Computed values

Within r²SCAN+rVV10//rev-vdW-DF2, CH3C(N)NC(CH2)CH2O* → CH3C(N)NC(CH2)CHO* + H* on Cu(111) (remark: not checked against measurements) is found to have a reaction energy (each species adsorbed separately) of 0.31 eV. Within DFT-r2SCAN, an In atom (bonded to 6 O; 3.86 Å from the defect) at an O vacancy holding one H (charge +1; as H on metal; the missing O was bonded to 2 Ga and 1 Zn; nearest metals Ga at 1.8 Å, Zn at 1.8 Å, Ga at 2.9 Å, Zn at 3.8 Å and Ga at 3.9 Å) in am-InGaZnO4 (remark: such values missed their lab check, which had only other elements; a learned potential made the glass) is found to have a quadrupole coupling C_Q of ¹¹⁵In of 95 MHz and a field-gradient asymmetry η of 0.46. the Al_Ti substitutional defect in the TiN(001)/m-HfO2(010)/TiN(001) heterostructure with 3.7 O/nm² in excess (site in the electrode's interface layer (interface 1), CN(N) = 5, CN(O) = 1, 9.4×10¹³ cm⁻²) was studied in LAK (remark: one site in one model; not checked against measurements), where its formation energy at the electrode's Fermi level (against fcc Al and hcp Ti) equals 1.39 eV. Within r²SCAN+rVV10, a free-standing 2H-WS2 monolayer containing P_S next to V_S in the opposite S sublayer (remark: such values missed their lab check) is found to have a transition level above valence band (+1/0) of -0.14 eV, a transition level below conduction band (+1/0) of 2.11 eV, a transition level relative to the vacuum level (+1/0) of -6.09 eV, a transition level above valence band (0/-1) of 0.83 eV, a transition level below conduction band (0/-1) of 1.15 eV and a transition level relative to the vacuum level (0/-1) of -5.13 eV. the sublimation Al2(C7H8NO)2(Me)4(s) → Al2(C7H8NO)2(Me)4(g) (C7H8NO has SMILES CC([O-])c1ccccn1) (molecular crystal, space group P2/c, Z = 2 in the primitive cell, hypothetical structure based on the Ga analogue) was studied in rev-vdW-DF2 (remark: this method missed its lab check on differences between like compounds; this functional's sublimation energies depend on the pseudopotentials), where its static sublimation energy (no vibrations) equals 160.7 kJ/mol, its sublimation enthalpy at 298 K (estimated as the static energy minus 2RT) equals 155.7 kJ/mol, its energy to separate the crystal into unrelaxed molecules equals 168.6 kJ/mol and its energy change of a free molecule on relaxing from its shape in the crystal equals -8.0 kJ/mol. Within ωB97M-V//ωB97X-D3(BJ), the gas-phase abstraction Mo(PhEt)2 + H → Mo(cyclo[C(CH2CH2)CHCHCHCHCH])(PhEt) + H2 (PhEt: ethylbenzene) (remark: this method missed its lab check on activation energies) is found to have an activation enthalpy at 298 K (from separated reactants, doublet path) of 43.1 kJ/mol. H2 adsorbed on methylated amorphous SiO2 (a model of SiOCH), with 2.8 Si-CH3 and 1.4 OH per nm², carrying the product of O-H* + Mo(NtBu)2(NMe2)2 → O-Mo(NtBu)2(NMe2)* + HNMe2 (A = 1.45 nm², P = 10 Pa) was studied in transition-state theory on rev-vdW-DF2//r²SCAN+rVV10 (remark: not checked against measurements; one patch of a glass that a learned potential made; the reference surface relaxed to a lower form; the slab may have a lower form), where its log10 of the equilibrium fractional coverage by the intact molecule, ignoring reactions (250 °C) equals -8.1. The reaction O-H* + Si2H6 → O-SiH3* + SiH4 on a-Al2O3 with an OH site density of 7.2 sites/nm² (simulation cell cross-section 1.11 nm²) was studied in ωB97M-V//r²SCAN+rVV10 (remark: r2SCAN+rVV10 missed its lab check on barriers; one patch of a glass that a learned potential made; other bonds change too; the slab has a lower form), where its transition-state energy (relative to the separated reactants) equals 0.28 eV. an m-Hf0.5Zr0.5O2 (100) slab in vacuum (P21/c, 6 cation layers) (hafnium planes alternating with zirconium planes, each surface having 1 oxygen atom(s) per 27 Å² cell replaced with 2 chlorine atoms apiece) was studied in r²SCAN+rVV10 (remark: not checked against measurements), where its surface energy (mean of both faces, relative to the crystal and free HCl and H2O at 0 K) equals 1.13 J/m², its energy relative to the bulk monoclinic (P21/c) phase and free HCl and H2O at 0 K equals 321.3 meV per cation, its energy change from the bare film (per O replaced by 2 Cl, taking up HCl and giving off H2O, negative if favorable) equals -1.607 eV, its magnitude of the difference between its faces' vacuum levels equals 0.00 eV and its change in ionisation energy from the bare film (from the bulk band edge, mean of both faces) equals 1.18 eV. an adatom of S on free-standing monolayer phosphorene was studied in r²SCAN+rVV10, where its most stable charge with Fermi level in mid gap equals 0.00 e. Within DFT-r2SCAN, Sr2Nb5O9 [P4/mmm] (structure optimized with r2SCAN) is found to have a product ρλ of resistivity and mean free path (constant mean free path, along a) of 21.4 ×10⁻¹⁶ Ω m², a product ρλ of resistivity and mean free path (constant mean free path, along c) of 140 ×10⁻¹⁶ Ω m² and a product ρλ of resistivity and mean free path (constant mean free path, from the conductivity's mean over directions) of 29.9 ×10⁻¹⁶ Ω m². Within DFT-r2SCAN, an O atom (bonded to 3 In and 1 Zn at 2.01 to 2.34 Å) in amorphous indium gallium zinc oxide with an atomic ratio of In:Ga:Zn = 4:1:1 (non-defective cell, melt-quench realization 3) (remark: such values missed their lab check; a learned potential made the glass) is found to have a quadrupole coupling C_Q of ¹⁷O of 2.73 MHz and a field-gradient asymmetry η of 0.58. The reaction [C6H5N]H* + MoO2Cl2 → [C6H5N]MoO2Cl* + HCl at a full inhibitor layer of aniline (bound by aniline → C6H6N* + ½ H2; 2.0 per nm²) on clean (0001) facet of Co (A = 1.47 nm², P = 10 Pa) was studied in transition-state theory on r²SCAN+rVV10 (remark: not checked against measurements; from a constrained structure, not a true saddle; with estimated vibrations), where its Arrhenius activation energy of the reaction from the adsorbed state (400 °C) equals 1.04 eV, its log10 of the prefactor of the reaction from the adsorbed state in s⁻¹ (400 °C) equals 13.2, its log10 of the rate constant of the reaction from the adsorbed state in s⁻¹ (400 °C) equals 5.4, its log10 of the reverse rate constant in s⁻¹ (400 °C) equals 1.7 and its log10 of the reaction probability per collision (400 °C) equals 0.0. the gas-phase reaction Nb(OiPr)5 → NbH(OiPr)4 + Me2CO was studied in transition-state theory on PBE0-D3(BJ) (remark: not checked against measurements; the saddle lies below the separated products), where its log10 of the high-pressure rate constant in s⁻¹ (200 °C) equals -4.8, its log10 of the high-pressure rate constant in s⁻¹ (300 °C) equals -1.7 and its log10 of the high-pressure rate constant in s⁻¹ (400 °C) equals 0.5. A free-standing 0.7 nm thick (10-10) film of Ru [P63/mmc] (6 atomic layers, both faces Ru-terminated and cut 0.78 Å above the next layer, with 8.7 N atoms/nm² adsorbed in an ordered layer on the top face) was studied in RPBE on rescaled r²SCAN geometries (remark: functionals differ widely on its moments), where its largest atomic magnetic moment equals 0.32 μB, its lowest atomic magnetic moment (negative if opposed to the largest) equals -0.01 μB and its net sum of the atomic magnetic moments (per 7-atom cell) equals 0.43 μB. an O vacancy in amorphous In-Ga-Zn oxide (In:Ga:Zn = 2:1:2) (161-atom sample no. 5, Fermi level at the conduction band minimum, against ½O2) was studied in DFT-r2SCAN (remark: a learned potential made the glass; not checked against measurements), where its formation energy at the most stable site (charge 0) equals 2.59 eV.